First-principles data

crystal; case; method; remark; result
amorphous In-Zn oxide (In:Zn = 5:1); "O atom (bonded to 2 In and 2 Zn; 3.49 Å from the defect) at interstitial H (charge +1; as a hydroxyl; nearest metals Zn at 2.3 Å, Zn at 2.3 Å, In at 2.5 Å, In at 2.6 Å and In at 2.7 Å)"; LAK on r2SCAN geometries; "such values missed their lab check; a learned potential made the glass"; ¹⁷O quadrupolar coupling constant C_Q 3.56 MHz
a-InZnO (In:Zn = 2:1); "O atom (bonded to 4 In; 3.41 Å from the defect) at an O vacancy holding two H (charge 0; as two H on metals; the missing O was bonded to 1 In and 2 Zn; nearest metals Zn at 2.0 Å, In at 2.1 Å, Zn at 2.3 Å, In at 3.4 Å and In at 3.4 Å)"; r2SCAN; "such values missed their lab check; a learned potential made the glass; the sign means little, as η is near 1"; "¹⁷O quadrupolar coupling constant C_Q -2.51 MHz; electric field gradient asymmetry parameter 0.97"
a-InGaO (In:Ga = 1:5); "O atom (bonded to 1 In and 2 Ga; 2.84 Å from the defect) at an O vacancy holding two H (charge 0; as two H on metals; the missing O was bonded to 3 Ga; nearest metals Ga at 1.9 Å, Ga at 2.0 Å, Ga at 2.1 Å, Ga at 3.7 Å and Ga at 3.9 Å)"; HSE06 on r2SCAN geometries; "such values missed their lab check; a learned potential made the glass"; ¹⁷O quadrupolar coupling constant C_Q 5.58 MHz
Ga2O3 in the amorphous state; "O atom (bonded to 3 Ga; 2.40 Å from the defect) at an O vacancy (charge 0; the missing O was bonded to 4 Ga; nearest metals Ga at 1.2 Å, Ga at 1.7 Å, Ga at 2.2 Å, Ga at 2.5 Å and Ga at 3.5 Å)"; HSE06 on r2SCAN geometries; "such values missed their lab check; a learned potential made the glass"; ¹⁷O quadrupolar coupling constant C_Q 6.97 MHz
non-crystalline In–Ga–Zn oxide with [In]:[Ga]:[Zn] = 3:2:1; O atom (bonded to 1 In, 2 Ga and 1 Zn at 1.89 to 2.13 Å), pristine, quenched model 8; r2SCAN with semicore states; "such values missed their lab check; a learned potential made the glass"; ¹⁷O quadrupolar coupling constant C_Q -2.73 MHz
a-GaZnO (Ga:Zn = 5:1); "O atom (bonded to 2 Ga and 1 Zn; 3.00 Å from the defect) at an O vacancy holding one H (charge -1; as H on metal; the missing O was bonded to 3 Ga; nearest metals Ga at 1.8 Å, Ga at 1.8 Å, Ga at 1.9 Å, Zn at 3.6 Å and Ga at 3.6 Å)"; LAK on r2SCAN geometries; "such values missed their lab check; a learned potential made the glass; metals trap two of the electrons"; ¹⁷O quadrupolar coupling constant C_Q 5.42 MHz
non-crystalline In–Ga–Zn oxide with [In]:[Ga]:[Zn] = 1:3:2; "O atom (bonded to 1 In and 3 Zn; to 1 In and 2 Zn without the defect; 2.70 Å from the defect) at interstitial H (charge -1; as a hydroxyl; nearest metals Ga at 2.3 Å, Zn at 2.4 Å, Zn at 2.7 Å, In at 2.8 Å and Ga at 2.8 Å)"; r2SCAN; "such values missed their lab check; a learned potential made the glass; metals trap two of the electrons, and in HSE06 such forms are almost never as stable as charge +1; includes a lasting rearrangement of the glass"; "¹⁷O quadrupolar coupling constant C_Q -1.83 MHz; electric field gradient asymmetry parameter 0.73"
a-GaZnO (Ga:Zn = 2:1); O atom (bonded to 2 Ga and 1 Zn at 1.83 to 1.98 Å), pristine, quenched model 4; LAK on r2SCAN geometries; "such values missed their lab check; a learned potential made the glass"; ¹⁷O quadrupolar coupling constant C_Q 4.58 MHz